Formula, System, Functional, Remark, Result
single Mn atom on freestanding 1H-TaS2 monolayer with one S vacancy in the top S layer, "adsorption from the upper side, 47 sheet atoms per supercell", rev-vdW-DF2, -, work function (on the atom's side) 5.67 eV
CH3C overlayer on Ru(10-15), supercell area of 1.35 nm², rev-vdW-DF2, "a forced packing, past saturation", work function (12.6 per nm²) 2.88 eV; mean Bader charge per adsorbate (12.6 per nm²) -0.40 e
pseudomorphic Rh overlayer on single-layer MoS2, 1-monolayer film, r2SCAN+rVV10, -, work function 5.16 eV; shortest distance from the first layer to substrate S 2.24 Å; Bader charge per atom of the first layer 0.09 e; magnitude of the top layer's Hirshfeld spin moment per atom 0.36 μB; top layer's d-band centre relative to the Fermi level -1.95 eV
C6H6 overlayer on Mo(321), supercell area of 1.11 nm², rev-vdW-DF2, -, work function (3.6 per nm²) 3.36 eV; mean Bader charge per adsorbate (3.6 per nm²) -1.07 e